First-principles data

DFT (PBEsol) run on Fe4InGa [P-3m1], 1 + 1 superlattice finished: μ_orb of the most magnetic element = 0.052 μ_B, νH = 0.350, isotropic aggregate VP = 5.137 km/s, transverse acoustic velocity vT in polycrystalline form = 2.470 km/s, Debye characteristic temperature from elastic data = 352.0 K